Calculated properties

compound	method	remark	segregation energy from its most stable site in bulk Ir (negative if bound) [eV]
Ru diffusion along the Σ11 (113)[1-10] symmetric tilt grain boundary in fcc Ir	PBEsol	the same calculation in r2SCAN missed its lab check; not relaxed in its magnetic state	0.00